We ran binary-encounter-Bethe (BEB) theory on Hartree-Fock orbitals with an ωB97M-V threshold on gaseous InMe (name: methylindium) (remark: not checked against measurements) and found that its total electron-impact ionization cross section at 50 eV is 7.68 Å², its total electron-impact ionization cross section at 70 eV is 7.88 Å², its total electron-impact ionization cross section at 100 eV is 7.52 Å², its total electron-impact ionization cross section at 200 eV is 5.96 Å², its total electron-impact ionization cross section at 500 eV is 3.58 Å² and its total electron-impact ionization cross section at 1000 eV is 2.21 Å². We ran binary-encounter-Bethe (BEB) theory on Hartree-Fock orbitals with an ωB97M-V threshold on gaseous Mg(O2CH) (name: (formato)magnesium) (remark: not checked against measurements) and found that its total electron-impact ionization cross section at 50 eV is 6.71 Å², its total electron-impact ionization cross section at 70 eV is 7.05 Å², its total electron-impact ionization cross section at 100 eV is 6.89 Å², its total electron-impact ionization cross section at 200 eV is 5.59 Å², its total electron-impact ionization cross section at 500 eV is 3.37 Å² and its total electron-impact ionization cross section at 1000 eV is 2.07 Å². When gaseous Hf(OiPr)2 (name: diisopropoxohafnium) is calculated with binary-encounter-Bethe (BEB) theory on Hartree-Fock orbitals with an ωB97M-V threshold (remark: not checked against measurements; Hartree-Fock's electronic state may differ from DFT's), the total electron-impact ionization cross section at 50 eV is 22.1 Å², the total electron-impact ionization cross section at 70 eV is 23.4 Å², the total electron-impact ionization cross section at 100 eV is 22.9 Å², the total electron-impact ionization cross section at 200 eV is 18.3 Å², the total electron-impact ionization cross section at 500 eV is 10.8 Å² and the total electron-impact ionization cross section at 1000 eV is 6.58 Å². We ran binary-encounter-Bethe (BEB) theory on Hartree-Fock orbitals with an ωB97M-V threshold on gaseous TaCl2I (name: dichloroiodotantalum) (remark: not checked against measurements; Hartree-Fock's electronic state may differ from DFT's; a ground state's spin is unsure) and found that its total electron-impact ionization cross section at 50 eV is 15.1 Å², its total electron-impact ionization cross section at 70 eV is 15.4 Å², its total electron-impact ionization cross section at 100 eV is 14.5 Å², its total electron-impact ionization cross section at 200 eV is 11.0 Å², its total electron-impact ionization cross section at 500 eV is 6.26 Å² and its total electron-impact ionization cross section at 1000 eV is 3.75 Å². When gaseous SiCl2(NMe2) (name: dichloro(dimethylamido)silicon) is calculated with binary-encounter-Bethe (BEB) theory on Hartree-Fock orbitals with an ωB97M-V threshold (remark: not checked against measurements), the total electron-impact ionization cross section at 50 eV is 15.4 Å², the total electron-impact ionization cross section at 70 eV is 16.3 Å², the total electron-impact ionization cross section at 100 eV is 15.8 Å², the total electron-impact ionization cross section at 200 eV is 12.3 Å², the total electron-impact ionization cross section at 500 eV is 7.14 Å² and the total electron-impact ionization cross section at 1000 eV is 4.30 Å². When gaseous Ir(Me-amd)(CO) (name: carbonyl(N,N'-dimethylacetamidinato)iridium) is calculated with binary-encounter-Bethe (BEB) theory on Hartree-Fock orbitals with an ωB97M-V threshold (remark: not checked against measurements; Hartree-Fock's electronic state may differ from DFT's), the total electron-impact ionization cross section at 50 eV is 21.7 Å², the total electron-impact ionization cross section at 70 eV is 23.2 Å², the total electron-impact ionization cross section at 100 eV is 22.9 Å², the total electron-impact ionization cross section at 200 eV is 18.6 Å², the total electron-impact ionization cross section at 500 eV is 11.1 Å² and the total electron-impact ionization cross section at 1000 eV is 6.77 Å². When gaseous Co(C2Me2)(CO)(NO) (name: (2-butyne)(carbonyl)(nitrosyl)cobalt) is calculated with binary-encounter-Bethe (BEB) theory on Hartree-Fock orbitals with an ωB97M-V threshold (remark: not checked against measurements; its ionization threshold is unsure; Hartree-Fock's electronic state may differ from DFT's; spin-contaminated), the total electron-impact ionization cross section at 50 eV is 14.7 Å², the total electron-impact ionization cross section at 70 eV is 16.3 Å², the total electron-impact ionization cross section at 100 eV is 16.7 Å², the total electron-impact ionization cross section at 200 eV is 14.3 Å², the total electron-impact ionization cross section at 500 eV is 8.99 Å² and the total electron-impact ionization cross section at 1000 eV is 5.63 Å². When gaseous ZrCl2(OMe) (name: dichloro(methoxo)zirconium) is calculated with binary-encounter-Bethe (BEB) theory on Hartree-Fock orbitals with an ωB97M-V threshold (remark: not checked against measurements; Hartree-Fock's electronic state may differ from DFT's), the total electron-impact ionization cross section at 50 eV is 13.6 Å², the total electron-impact ionization cross section at 70 eV is 14.4 Å², the total electron-impact ionization cross section at 100 eV is 14.1 Å², the total electron-impact ionization cross section at 200 eV is 11.2 Å², the total electron-impact ionization cross section at 500 eV is 6.59 Å² and the total electron-impact ionization cross section at 1000 eV is 4.00 Å². When gaseous SiMe2Br (name: bromodimethylsilicon) is calculated with binary-encounter-Bethe (BEB) theory on Hartree-Fock orbitals with an ωB97M-V threshold (remark: not checked against measurements), the total electron-impact ionization cross section at 50 eV is 12.8 Å², the total electron-impact ionization cross section at 70 eV is 13.1 Å², the total electron-impact ionization cross section at 100 eV is 12.4 Å², the total electron-impact ionization cross section at 200 eV is 9.43 Å², the total electron-impact ionization cross section at 500 eV is 5.33 Å² and the total electron-impact ionization cross section at 1000 eV is 3.18 Å². When gaseous TaClBr2 (name: dibromochlorotantalum) is calculated with binary-encounter-Bethe (BEB) theory on Hartree-Fock orbitals with an ωB97M-V threshold (remark: not checked against measurements; Hartree-Fock's electronic state may differ from DFT's; a ground state's spin is unsure), the total electron-impact ionization cross section at 50 eV is 14.7 Å², the total electron-impact ionization cross section at 70 eV is 15.0 Å², the total electron-impact ionization cross section at 100 eV is 14.2 Å², the total electron-impact ionization cross section at 200 eV is 10.9 Å², the total electron-impact ionization cross section at 500 eV is 6.19 Å² and the total electron-impact ionization cross section at 1000 eV is 3.71 Å². When gaseous Al(iPr)Cl (name: chloro(isopropyl)aluminium) is calculated with binary-encounter-Bethe (BEB) theory on Hartree-Fock orbitals with an ωB97M-V threshold (remark: not checked against measurements), the total electron-impact ionization cross section at 50 eV is 14.0 Å², the total electron-impact ionization cross section at 70 eV is 14.5 Å², the total electron-impact ionization cross section at 100 eV is 13.8 Å², the total electron-impact ionization cross section at 200 eV is 10.6 Å², the total electron-impact ionization cross section at 500 eV is 6.06 Å² and the total electron-impact ionization cross section at 1000 eV is 3.63 Å². We ran binary-encounter-Bethe (BEB) theory on Hartree-Fock orbitals with an ωB97M-V threshold on gaseous Mn(MeCp)(CO) (name: carbonyl(methylcyclopentadienyl)manganese) (remark: not checked against measurements; Hartree-Fock's electronic state may differ from DFT's) and found that its total electron-impact ionization cross section at 50 eV is 17.3 Å², its total electron-impact ionization cross section at 70 eV is 18.6 Å², its total electron-impact ionization cross section at 100 eV is 18.4 Å², its total electron-impact ionization cross section at 200 eV is 15.1 Å², its total electron-impact ionization cross section at 500 eV is 9.16 Å² and its total electron-impact ionization cross section at 1000 eV is 5.64 Å².